First-principles data

Q: What does RPBE ΔSCF on r2SCAN+rVV10 geometries give for a surface Pt atom (bonded to 9 Pt, and to Ti of the adsorbate; 0.2 Å above the adsorbate-free surface's top heavy atom) beside the adsorbed product of the step Ti(NMe2)4 → Ti(NMe2)3* + NMe2* on pristine Pt(111) (coverage 0.94 × 10¹⁴ cm⁻²) (remark: its lab check passed, but had no case like this; the program warned about the relaxation's electronic state; the product may have lower forms)?
A: The core-level Pt 4f7/2 binding energy (from the Fermi level, calibrated to one measured line) is 71.31 eV and the core-level Pt 4f7/2 binding-energy shift (relative to the substrate's own line) is 0.25 eV.